Simulation summary

According to HISS, a (010)-oriented surface of IrPTe [Pca21] (film thickness 12.1 Å) (remark: doubtful: it includes the strain energy of another functional's geometry) has a γ_surf of 1.0 J/m2.

At the r2SCAN+rVV10 level, the (11-20) surface of CoRhF6 [R-3] (7.4 Å film) (remark: doubtful: the reference from which the result counts may be unsound) shows a γ_surf of 1.0 J/m2.

According to r²SCAN, a (101)-oriented surface of ordered CoIn0.2Al0.8 [P4/mmm] (film thickness 11.1 Å) has a γ_surf of 2.2 J/m2.

At the r²SCAN level, a (001)-oriented surface of Mg4Co [C2/c] (film thickness 7.8 Å) (remark: doubtful: it includes the strain energy of another functional's geometry) shows a γ_surf of 0.9 J/m2.

At the GGA-PBEsol level, a (110)-oriented surface of Nb5Cr4Al [P4/mmm] (film thickness 8.8 Å) shows a γ_surf of 2.6 J/m2.

As measured, Zr (α (hcp), P63/mmc) has a mean surface energy of 1.9 J/m². According to r²SCAN, a (110)-oriented surface of Zr [Fm-3m] (film thickness 11.0 Å) has a γ_surf of 1.7 J/m2.

At the r²SCAN level, a (100)-oriented surface of Ti2IrGe2 [P4/mnc] (film thickness 6.4 Å) shows a γ_surf of 1.5 J/m2.

At the SevenNet-l3i5 (machine-learned potential) level, a (010)-oriented surface of Pt2Cu [Cmcm] (film thickness 11.5 Å) shows a γ_surf of 1.5 J/m2.

At the HSEsol level, a (001)-oriented surface of RhPt8Al2 [C2/m] (film thickness 5.9 Å) (remark: doubtful: it includes the strain energy of another functional's geometry) shows a γ_surf of 2.0 J/m2.

According to GAM, a (110)-oriented surface of Sc2TiZn3 [P4/mmm] (film thickness 4.6 Å) (remark: doubtful: it includes the strain energy of another functional's geometry) has a γ_surf of 1.7 J/m2.

According to WC, a (100)-oriented surface of BaCuCrAs2 [I-4m2] (film thickness 4.1 Å) (remark: doubtful: it includes the strain energy of another functional's geometry) has a γ_surf of 0.9 J/m2.

At the MACE-MPA-0+D3(BJ) (machine-learned potential) level, a (0001)-oriented surface of hexagonal LaBr3 [P63/m] (film thickness 6.7 Å) shows a γ_surf of 0.5 J/m2.

According to r2SCAN+SOC, a (100)-oriented surface of NbZnGa [P4/nmm] (film thickness 3.7 Å) has a γ_surf of 1.9 J/m2.

According to LDA, the (010) surface of Sn2Se3 [Pnma] (8.0 Å film) (remark: doubtful: it includes the strain energy of another functional's geometry) has a γ_surf of 0.5 J/m2.

According to PET-OMat-S (machine-learned potential), a (110)-oriented surface of Sr8Ca [I4/mmm] (film thickness 17.6 Å) has a γ_surf of 0.3 J/m2.

At the WC level, a (10-10)-oriented surface of Ag3In [P63/mmc] (film thickness 10.2 Å) (remark: doubtful: it includes the strain energy of another functional's geometry) shows a γ_surf of 0.8 J/m2.

At the r²SCAN level, a (010)-oriented surface of Cu2SiTe3 [Fdd2] (film thickness 12.5 Å) (remark: doubtful: it includes the strain energy of another functional's geometry) shows a γ_surf of 0.4 J/m2.

At the HISS+SOC level, a (100)-oriented surface of MgPb4Se5 [C2/m] (film thickness 12.2 Å) (remark: doubtful: it includes the strain energy of another functional's geometry) shows a γ_surf of 0.3 J/m2.

According to GGA-PBEsol, a (10-11)-oriented surface of Cu3Si2 [R-3m] (film thickness 9.3 Å) has a γ_surf of 1.3 J/m2.

At the PET-OMat-S (machine-learned potential) level, a (100)-oriented surface of WMoIrAg [Pmma] (film thickness 8.9 Å) shows a γ_surf of 1.9 J/m2.

At the WC level, a (101)-oriented surface of HfV2Ga4 [I4/mmm] (film thickness 16.0 Å) (remark: doubtful: it includes the strain energy of another functional's geometry) shows a γ_surf of 1.7 J/m2.

At the GGA-PBEsol level, a (101)-oriented surface of IrIn2 [I4/mcm] (film thickness 8.5 Å) shows a γ_surf of 1.0 J/m2.

According to SOGGA, a (11-20)-oriented surface of Mo3RuCo2Si3 [P3m1] (film thickness 7.9 Å) (remark: doubtful: it includes the strain energy of another functional's geometry) has a γ_surf of 2.5 J/m2.

According to LDA, a (110)-oriented surface of FeNiCu2 [P4mm] (film thickness 3.5 Å) (remark: doubtful: it includes the strain energy of another functional's geometry) has a γ_surf of 2.7 J/m2.

At the MACE-MPA-0 (machine-learned potential) level, a (101)-oriented surface of Ca3W2N6 [I4/mmm] (film thickness 11.4 Å) shows a γ_surf of 1.0 J/m2.

At the HSEsol level, a (001)-oriented surface of V2MoO6 [P42/mnm] (film thickness 4.1 Å) (remark: doubtful: it includes the strain energy of another functional's geometry) shows a γ_surf of 1.4 J/m2.

At the HSE06 level, the (001) surface of SrPtH4 [Immm] (14.0 Å film) shows a γ_surf of 0.2 J/m2.

According to GGA-PBEsol, the (11-20) surface of InGa4N2As3 [R3m] (3.7 Å film) has a γ_surf of 0.1 J/m2.

At the r2SCAN+D3(BJ) level, the (001) surface of ZnO [Pnma] (5.2 Å film) shows a γ_surf of 0.7 J/m2.

According to HSE06, a (11-20)-oriented surface of KLiTlSb [R3m] (film thickness 7.1 Å) has a γ_surf of 0.3 J/m2.

At the GGA-PBEsol level, a (11-20)-oriented surface of Co3Zn [R-3m] (film thickness 6.3 Å) shows a γ_surf of 2.4 J/m2.

At the r²SCAN level, the (100) surface of MoRu4Al3 [I4/mmm] (6.4 Å film) shows a γ_surf of 2.7 J/m2.